Q: What does transition-state theory on optB88-vdW//r2SCAN+rVV10 (no better than guessing on published processes) give for the initial uptake of tetrakis(dimethylamido)hafnium with no inhibitor on clean Rh(111) surface versus an a-HfO2 surface with 6.7 OH groups per nm² (precursor at 10 Pa) (remark: r2SCAN+rVV10 missed its lab check on sticking probabilities; first steps on ideal surfaces, not a film's selectivity; one patch of a glass that a learned potential made; this approach missed its lab check on selectivity; uptake on Rh(111) may be too high)?
A: The log10[uptake rate on Rh(111) / uptake rate on HfO2] at 150 °C is 0.0, the log10[uptake rate on Rh(111) / uptake rate on HfO2] at 250 °C is 0.0 and the log10[uptake rate on Rh(111) / uptake rate on HfO2] at 350 °C is 0.0.